| formula | system | method | remark | result |
|---|---|---|---|---|
| the reaction ZrCl4* + AlCl2* → AlCl3* + ZrCl3* on Al-terminated D023-ZrAl3(110) | - | harmonic transition-state theory on rev-vdW-DF2 | this method missed its lab check on barriers; close to its periodic image, so may depend on the cell's size | lg(kf/s⁻¹) at 200 °C, site-normalised, unit coverages 6.4; lg(kf/s⁻¹) at 300 °C, site-normalised, unit coverages 7.4; lg(kf/s⁻¹) at 400 °C, site-normalised, unit coverages 8.2; common logarithm of the rate constant of the back reaction in s⁻¹ per site, at 300 °C and unit coverages 11.4 |
| dissociation of adsorbed H2 into 2 H adatoms on Ir(111) at a Cp coverage of 2.5 nm⁻² | 1.61 nm² cell | harmonic transition-state theory on RPBE//rev-vdW-DF2 | the saddle is mainly another motion than the bond's breaking | 200 °C forward rate constant, log10(k/s⁻¹) 7.9; 300 °C forward rate constant, log10(k/s⁻¹) 8.6; 400 °C forward rate constant, log10(k/s⁻¹) 9.0; common logarithm of the rate constant of the back reaction in s⁻¹ per site, at 300 °C and unit coverages 5.5; log₁₀ of the reaction probability per gas-surface collision at 300 °C, without blocking by the layer -4.7 |